{"formula": "CoFe2O4", "sg": "Fd-3m", "xc": "PBEsol", "formation energy [eV/atom]": -1.18, "experiment": "formation enthalpy -1089 kJ/mol, or -1.6119 eV/atom (298 K)"}